amorphous TiO2 film surface with an areal OH density of 4.1/nm², reaction C6H11O* + H2O → C6H12O + OH* at a full inhibitor layer of 3-hexyne (bound by hexyne + H* → C6H11*; 2.7 per nm²), supercell area of 1.46 nm² by r2SCAN+rVV10 (remark: one patch of a glass that a learned potential made) => r(O–Ti) for the bond formed, product structure 1.81 Å